Computed values

* (101) ZnMo₂Ti₃ surface [P4/mmm], 12.0 Å film: r²SCAN+SOC (remark: doubtful: the average over energy may be far from the value at the Fermi level itself, and can even change the other way) electronic density of states near the Fermi level (within about 0.2 eV) 1.022 states/eV per atom
* Nb₃Si₂ [P4/mbm], Bi on the Si site (Bi_Si), 1 in 12: PBEsol electronic density of states near the Fermi level (within about 0.4 eV) 0.609 states/eV per atom
* MoHf₂Ge₂ [P4/mbm]: r²SCAN a-axis lattice constant 6.770 angstrom, unit-cell parameter c 3.774 angstrom, crystallographic density Dx 11.49 g/cm^3, average nearest-neighbour interatomic distance 2.600 angstrom, average distance d_avg from Hf to the 6 nearest atoms 2.759 angstrom
* Y4InSe3 [I4/mmm]: MS0 electronic density of states near the Fermi level (within about 0.4 eV) 0.278 states/eV per atom
* ZrTaAlC [Imm2]: SevenNet-0 (machine-learned potential) volume per atom 16 Å^3/atom
* Ti4Co5Ag [P4/mmm]: SevenNet-l3i5 (machine-learned potential) elastic stiffness c44 46.04 GPa, ν_VRH 0.367, polycrystalline longitudinal elastic wave velocity vl 5.367 km/s, vt (polycrystal) 2.457 km/s, Debye temperature from elastic constants 348.0 K
* Li3YAs2, (10-10) film, about 11 Å thick (on the ordered crystal's own axes): optB86b-vdW (remark: doubtful: the gap is so narrow that the bands may be crossed or inverted) calculated band gap 0.1 eV
* Au4ZnGe [Fddd], (010) surface, 8.9 Å film: PBEsol electronic density of states near the Fermi level (within about 0.2 eV) 0.397 states/eV per atom
* TaRuCo2 [I4/mmm], (100) surface, 5.5 Å film: HISS (remark: doubtful: it includes the strain energy of another functional's geometry) surface energy γ 3.5 J m⁻²
* (11-20) GaZn₂Rh surface [P6₃/mmc], 10.4 Å film: PET-MAD-S 1.6 (machine-learned potential) surface energy γ 1.3 J m⁻²
* NbBiBa₂O₆ [C2/c], Pb on the Ba site (Pb_Ba) (site 2 of 2), 1 in 8: optB88-vdW (remark: doubtful: it includes the strain energy of another functional's geometry) substitution energy E_sub 4.2 eV
* (100) NiCo surface [Pnma], 8.5 Å film: PBEsol electronic density of states near the Fermi level (within about 0.2 eV) 1.217 states/eV per atom, electron spin polarization in an energy window around EF -72.95 %, largest atomic spin magnetic moment 1.889 μB
* NaCaClBr2 [Cmcm], (100) surface, 8.2 Å film: r²SCAN+D3(BJ) (remark: doubtful: it includes the strain energy of another functional's geometry) surface energy γ 0.5 J m⁻²
* PdNi [P3m1], (11-20) surface, 7.9 Å film: PBEsol work function Φ 4.8 eV
* HfTi2Al2, (100) film, about 7 Å thick (on the ordered crystal's own axes), with Mg for the outermost Al: LDA (remark: doubtful) magnetic moment 0.0 Bohr magnetons per atom
* SrMnNiAs2 [I-4m2]: SevenNet-l3i5 (machine-learned potential) elastic stiffness c44 22.61 GPa, ν_VRH 0.337, polycrystalline longitudinal elastic wave velocity vl 3.501 km/s, vt (polycrystal) 1.736 km/s, Debye temperature from elastic constants 216.8 K
* (001) NbTa₂C₃ surface [Cmcm], 4.4 Å film: LDA electronic density of states near the Fermi level (within about 0.2 eV) 0.350 states/eV per atom
* Sn4SeS4 [I4/m]: HSE06 (remark: doubtful: it includes the strain energy of another functional's geometry) enthalpy of formation -0.3 eV per atom
* arsenopyrite-type FeAsTe: r²SCAN volume per atom 18 Å^3/atom
* Hf2Fe3Sn [P63/mmc]: PET-OMat-S (machine-learned potential) enthalpy of formation -0.3 eV per atom
* CrNaCs₂F₆ [Fm-3m]: HSE06 calculated largest gap near EF 5.735 eV, calculated energy separation between the highest filled and lowest empty states 5.735 eV, largest atomic spin magnetic moment 2.597 μB
* ReMo₂Se₆ [Cm], two-dimensional crystal, 1 layer: rVV10 cleaving energy 0.5 J m⁻²
* Se₂Cl [C2/m], P on the Se site (P_Se) (3-fold site), 1 in 24: r²SCAN+D3(BJ) substitution energy E_sub 0.1 eV
* YSc3Ni4 [R-3m], (10-10) surface, 6.4 Å film: HSE06 work function Φ 3.2 eV
* (110) Ni₂ZrSc surface [Fm-3m], 6.7 Å film: optB86b-vdW (remark: doubtful: it includes the strain energy of another functional's geometry) surface energy γ 1.7 J m⁻²
* HfIn₂Se₃ [P2₁/m], Pb on the In site (Pb_In) (6-fold site), 1 in 8: rVV10 substitution energy E_sub 0.5 eV
* (110) AuRhLa₃ surface [Cmcm], 11.7 Å film: PBEsol electronic density of states near the Fermi level (within about 0.2 eV) 1.113 states/eV per atom
* GeSi13 [Cm], As substituting for Si (site 7 of 7), 1 in 65: vdW-DF2 calculated largest gap near EF 0.770 eV, calculated energy separation between the highest filled and lowest empty states 0.000 eV
* Ga₄Pt₃IrLa₂ [P-4m2], neutral Ga interstitial (Gaᵢ), 30-atom cell: HSE06 electronic density of states near the Fermi level (within about 0.4 eV) 0.404 states/eV per atom
* NbNi2Sn, (110) film, about 11 Å thick, with Pb for the outermost Sn: HSE06 work function Φ 4.5 eV
* Mg₂TiO₄ (magnesium orthotitanate) [Pbam], neutral Mg-on-Ti antisite defect (Mg_Ti), 28-atom cell: r²SCAN average outward displacement of the defect's nearest neighbors 0.087 angstrom, maximum host-atom displacement 0.117 angstrom
* (100) Ni₂Pt₃Co₃ surface [Immm], 7.3 Å film: r²SCAN work function Φ 4.9 eV